First-principles data

LAK on r²SCAN geometries predicts that Si-doped GaAlAs2 (P-4m2, 3.12% of Al sites substituted, 3.4×10²⁰ cm⁻³) (ordered alloy, periodic array of neutral dopants, at the undoped r2SCAN lattice, no spin-orbit coupling) (remark: not checked against measurements) has a doping-induced valence band edge shift (aligned at the host cores) of -0.019 eV, a valence-band-edge spectral weight after doping of 99 %, a silicon character of the valence band edge of 0.2 %, an energy shift of the bottom of the conduction band on doping, with the cores of the host atoms lined up of -0.041 eV, a Bloch spectral weight of the CB edge of 96 % and a Si-projected weight of the conduction-band edge of 1.1 %.
DFT (r2SCAN) predicts that c-SrTiO3:Zr (Pm-3m) with Zr_Ti on 12.5% of Ti sites, 2.1×10²¹ cm⁻³ (periodic array of neutral dopants, at the undoped r2SCAN lattice, no spin-orbit coupling) (remark: not checked against measurements; forms that distort the whole host were lower) has a doping-induced valence band edge shift (aligned at the host cores) of -0.056 eV, a valence-band-edge spectral weight after doping of 99 %, a zirconium character of the valence band edge of 0.0 %, an energy shift of the bottom of the conduction band on doping, with the cores of the host atoms lined up of 0.052 eV, a Bloch spectral weight of the CB edge of 74 % and a Zr-projected weight of the conduction-band edge of 0.7 %.
LAK on r²SCAN geometries gives 3C-SiC (space group F-43m) doped with 1.5×10²¹ cm⁻³ Ti occupying 3.12% of the C sites (periodic array of neutral dopants, at the undoped r2SCAN lattice, site symmetry 3m, no spin-orbit coupling) (remark: not checked against measurements) a doping-induced valence band edge shift (aligned at the host cores) of -0.232 eV, a valence-band-edge spectral weight after doping of 76 % and a titanium character of the valence band edge of 4.1 %.
DFT (r2SCAN) gives crystalline InGaZnO4 (R3m) containing 4.9×10²⁰ cm⁻³ of substitutional H on 1% of the O positions (crystal with Ga and Zn in separate layers, periodic array of neutral dopants, site beside 1 Ga and 3 Zn, at the undoped r2SCAN lattice, no spin-orbit coupling) (remark: not checked against measurements) a doping-induced valence band edge shift (aligned at the host cores) of -0.026 eV, a valence-band-edge spectral weight after doping of 88 %, a hydrogen character of the valence band edge of 0.0 %, an energy shift of the bottom of the conduction band on doping, with the cores of the host atoms lined up of 0.062 eV, a Bloch spectral weight of the CB edge of 96 % and a H-projected weight of the conduction-band edge of 0.9 %.
TASK on r²SCAN geometries predicts that GaSb (space group F-43m) doped with 5.5×10²⁰ cm⁻³ Se occupying 3.12% of the Sb sublattice (periodic array of neutral dopants, at the undoped r2SCAN+rVV10 lattice, no spin-orbit coupling) (remark: not checked against measurements) has a doping-induced valence band edge shift (aligned at the host cores) of -0.082 eV, a valence-band-edge spectral weight after doping of 97 %, a selenium character of the valence band edge of 1.2 %, an energy shift of the bottom of the conduction band on doping, with the cores of the host atoms lined up of -0.144 eV, a Bloch spectral weight of the CB edge of 96 % and a Se-projected weight of the conduction-band edge of 2.6 %.
DFT (r2SCAN) gives ZnTe (space group F-43m) doped with 2.8×10²⁰ cm⁻³ Cl occupying 1.56% of the Te sublattice (periodic array of neutral dopants, at the undoped r2SCAN+rVV10 lattice, no spin-orbit coupling) (remark: not checked against measurements) a doping-induced valence band edge shift (aligned at the host cores) of -0.031 eV, a valence-band-edge spectral weight after doping of 97 %, a chlorine character of the valence band edge of 0.2 %, an energy shift of the bottom of the conduction band on doping, with the cores of the host atoms lined up of -0.211 eV, a Bloch spectral weight of the CB edge of 63 % and a Cl-projected weight of the conduction-band edge of 3.3 %.
TASK on r²SCAN geometries gives GaSb (F-43m) with Ge on 3.12% of the Ga sites (5.5×10²⁰ cm⁻³) (periodic array of neutral dopants, at the undoped r2SCAN+rVV10 lattice, no spin-orbit coupling) (remark: not checked against measurements) a doping-induced valence band edge shift (aligned at the host cores) of -0.032 eV, a valence-band-edge spectral weight after doping of 100 %, a germanium character of the valence band edge of 0.6 %, an energy shift of the bottom of the conduction band on doping, with the cores of the host atoms lined up of -0.104 eV, a Bloch spectral weight of the CB edge of 97 % and a Ge-projected weight of the conduction-band edge of 5.5 %.
TASK on r²SCAN geometries predicts that ZnSe (space group F-43m) doped with 6.9×10²⁰ cm⁻³ Ga occupying 3.12% of the Zn sublattice (periodic array of neutral dopants, at the undoped r2SCAN lattice, no spin-orbit coupling) (remark: not checked against measurements; its carriers are neither clearly free nor bound) has a doping-induced valence band edge shift (aligned at the host cores) of -0.021 eV, a valence-band-edge spectral weight after doping of 99 %, a gallium character of the valence band edge of 0.2 % and a valence band edge spin splitting (minority minus majority) of 0.012 eV.
HSE06 on r²SCAN geometries predicts that SnO2 (P42/mnm) with V on 4.17% of the Sn sites (1.1×10²¹ cm⁻³) (periodic array of neutral dopants, at the undoped r2SCAN lattice, no spin-orbit coupling) (remark: not checked against measurements) has a doping-induced valence band edge shift (aligned at the host cores) of 0.056 eV, a valence-band-edge spectral weight after doping of 97 %, a vanadium character of the valence band edge of 0.0 %, a valence band edge spin splitting (minority minus majority) of -0.017 eV, an energy shift of the bottom of the conduction band on doping, with the cores of the host atoms lined up of 0.129 eV and a Bloch spectral weight of the CB edge of 97 %.
LAK on r²SCAN geometries predicts that substitutionally Hf-doped Zn2SnO4 (P4122) (6.25% of Zn sites, 1.5×10²¹ cm⁻³) (periodic array of neutral dopants, site beside 6 O, at the undoped r2SCAN lattice, site symmetry 2, no spin-orbit coupling) (remark: not checked against measurements; another form is close in energy, and other methods may prefer it) has a doping-induced valence band edge shift (aligned at the host cores) of -0.097 eV, a valence-band-edge spectral weight after doping of 84 %, a hafnium character of the valence band edge of 0.2 %, an energy shift of the bottom of the conduction band on doping, with the cores of the host atoms lined up of -0.088 eV, a Bloch spectral weight of the CB edge of 99 % and a Hf-projected weight of the conduction-band edge of 1.2 %.
HSE06 on r²SCAN geometries gives BP (space group F-43m) doped with 6.7×10²⁰ cm⁻³ Ge occupying 1.56% of the B sublattice (periodic array of neutral dopants, at the undoped r2SCAN lattice, no spin-orbit coupling) (remark: not checked against measurements) a doping-induced valence band edge shift (aligned at the host cores) of -0.017 eV, a valence-band-edge spectral weight after doping of 99 %, a germanium character of the valence band edge of 0.9 %, an energy shift of the bottom of the conduction band on doping, with the cores of the host atoms lined up of -0.090 eV, a Bloch spectral weight of the CB edge of 97 % and a Ge-projected weight of the conduction-band edge of 2.9 %.
HSE06 on r²SCAN geometries predicts that c-BN:C (F-43m) with C_B on 1.56% of B sites, 1.3×10²¹ cm⁻³ (periodic array of neutral dopants, at the undoped r2SCAN lattice, site symmetry 3m, no spin-orbit coupling) (remark: not checked against measurements) has a doping-induced valence band edge shift (aligned at the host cores) of 0.053 eV, a valence-band-edge spectral weight after doping of 84 %, a carbon character of the valence band edge of 0.6 %, a valence band edge spin splitting (minority minus majority) of 0.050 eV, an energy shift of the bottom of the conduction band on doping, with the cores of the host atoms lined up of 0.003 eV and a Bloch spectral weight of the CB edge of 93 %.
HSE06 on r²SCAN geometries gives Zn-substituted AlP (F-43m, Al-site dopant fraction 6.25%, dopant concentration 1.5×10²¹ cm⁻³) (periodic array of neutral dopants, at the undoped r2SCAN lattice, no spin-orbit coupling) (remark: not checked against measurements) a doping-induced valence band edge shift (aligned at the host cores) of 0.194 eV, a valence-band-edge spectral weight after doping of 91 %, a zinc character of the valence band edge of 4.3 %, an energy shift of the bottom of the conduction band on doping, with the cores of the host atoms lined up of 0.120 eV, a Bloch spectral weight of the CB edge of 99 % and a Zn-projected weight of the conduction-band edge of 2.6 %.
TASK on r²SCAN geometries gives 4H-SiC (P63mc) doped with selenium to 1.3×10²¹ cm⁻³ (2.78% of the silicon sites) (periodic array of neutral dopants, site beside 4 C (quasi-cubic), at the undoped r2SCAN lattice, site symmetry 3m, no spin-orbit coupling) (remark: not checked against measurements; another form is close in energy, and other methods may prefer it) a doping-induced valence band edge shift (aligned at the host cores) of -0.049 eV, a valence-band-edge spectral weight after doping of 98 %, a selenium character of the valence band edge of 0.5 %, an energy shift of the bottom of the conduction band on doping, with the cores of the host atoms lined up of -0.122 eV, a Bloch spectral weight of the CB edge of 86 % and a Se-projected weight of the conduction-band edge of 16 %.
TASK on r²SCAN+rVV10 geometries predicts that Mo-doped 2H-WS2 (P63/mmc) with 4.17% of W sites substituted (7.7×10²⁰ cm⁻³) (bulk layered crystal, periodic array of neutral dopants, at the undoped r2SCAN+rVV10 lattice, no spin-orbit coupling) (remark: not checked against measurements) has a doping-induced valence band edge shift (aligned at the host cores) of -0.007 eV, a valence-band-edge spectral weight after doping of 100 %, a molybdenum character of the valence band edge of 4.0 %, an energy shift of the bottom of the conduction band on doping, with the cores of the host atoms lined up of -0.007 eV, a Bloch spectral weight of the CB edge of 89 % and a Mo-projected weight of the conduction-band edge of 6.4 %.
LAK on r²SCAN geometries predicts that 1.56 at.% O-substituted Ge (Fd-3m, impurity density 6.8×10²⁰ cm⁻³) (periodic array of neutral dopants, at the undoped r2SCAN lattice, site symmetry mm2, no spin-orbit coupling, conduction band edge taken at L) (remark: not checked against measurements; another form is close in energy, and other methods may prefer it) has a doping-induced valence band edge shift (aligned at the host cores) of 0.040 eV, a valence-band-edge spectral weight after doping of 74 %, an oxygen character of the valence band edge of 0.6 %, an energy shift of the bottom of the conduction band on doping, with the cores of the host atoms lined up of 0.051 eV, a Bloch spectral weight of the CB edge of 83 % and an O-projected weight of the conduction-band edge of 0.4 %.